Calculated properties

When tetragonal cobalt manganese iron oxide (CoMnFeO₄) [P4₁22, no. 91] is calculated with r2SCAN+U, the me* is 1.40 m₀. When tetragonal palladium indium tantalum oxide (PdInTaO₆) [P4₂nm, no. 102] is calculated with r²SCAN, the me* is 0.78 m₀. When C18H22N2O10 [P-1] is calculated with r2SCAN+rVV10, the me* is 31.00 m₀. We ran r2SCAN+U on monoclinic Ni₁₃Al₄Sb₂Si₂O₂₈ [C2/m, no. 12] and found that its me* is 3.10 m₀. We ran r2SCAN+rVV10 on triclinic cerium palladium chloride (CePdCl₆) [P1̄, no. 2] and found that its me* is 6.70 m₀. We ran r2SCAN+U on monoclinic Rb₂Ni₂TeO₆ [C2/m, no. 12] and found that its me* is 0.48 m₀. When C20H20N4O6S2 [P-1] is calculated with r2SCAN+rVV10, the me* is 5.50 m₀. When orthorhombic lutetium copper oxide (Lu₂Cu₂O₅) [Pna2₁, no. 33] is calculated with r²SCAN, the me* is 9.80 m₀.